DFT results

1. Sc3Te4 (Pbam), neutral tellurium self-interstitial, supercell size: 28 atoms: HSE06 density of states within about 0.4 eV of the Fermi level 0.194 states/eV per atom
2. WC-type RuB: PBEsol density of states within about 0.4 eV of the Fermi level 0.300 states/eV per atom
3. YSc2Rh3 (P4/mmm), gold-for-rhodium substitution (13-fold site), substituted fraction x = 1/12: HSEsol density of states within about 0.4 eV of the Fermi level 0.327 states/eV per atom
4. Rh3Ni2 (I4/mmm): r2SCAN (remark: doubtful: the cells may be in different spin or electronic states, so their differences needn't come from the stated change) density of states within about 0.4 eV of the Fermi level 1.587 states/eV per atom
5. Pt3Ti2NiAl9 (R3): WC density of states within about 0.4 eV of the Fermi level 0.519 states/eV per atom
6. Y2ScZr3N6 (C2/m), neutral nitrogen-site vacancy (site 2 of 2), supercell size: 36 atoms: HISS density of states within about 0.4 eV of the Fermi level 0.199 states/eV per atom
7. delta′-NbN (P63/mmc): PBEsol density of states within about 0.4 eV of the Fermi level 0.215 states/eV per atom
8. Ca3LaY3Te8 (R-3m), tungsten-for-yttrium substitution, substituted fraction x = 1/6: r2SCAN density of states within about 0.4 eV of the Fermi level 0.366 states/eV per atom
9. YMn2B2 (I4/mmm): optB86b-vdW density of states within about 0.4 eV of the Fermi level 0.754 states/eV per atom, spin polarisation near the Fermi level 11.92 %, largest spin moment on one atom 1.560 μB
10. MgZrCo4 (F-43m), aluminum-for-magnesium substitution, substituted fraction x = 1/4: r²SCAN+rVV10 density of states within about 0.4 eV of the Fermi level 0.895 states/eV per atom, spin polarisation near the Fermi level -49.14 %, largest spin moment on one atom 1.663 μB
11. LiWF6 (Fm-3m), calcium-for-lithium substitution, substituted fraction x = 1/4: r²SCAN+SOC (remark: doubtful: the average over energy may be far from the value at the Fermi level itself, and can even change the other way) density of states within about 0.4 eV of the Fermi level 0.684 states/eV per atom
12. Y2IrNi3Ga4 (P-4m2), neutral gallium-site vacancy (site 3 of 3), supercell size: 30 atoms: LDA density of states within about 0.4 eV of the Fermi level 0.634 states/eV per atom